Calculations on an F atom (in a molecule with no bond to the surface; bonded to C; F-C 1.35 Å; one of 2 alike) of intact adsorbed hexafluorobutadiene on amorphous Al2O3 with 7.2 OH per nm² (coverage 0.90 per nm²) with r2SCAN+rVV10 (remark: one small patch, and a learned potential made the glass; the surface is metastable, as it has a lower form) yield a height h above the top non-H atom of the adsorbate-free slab of 2.3 angstrom.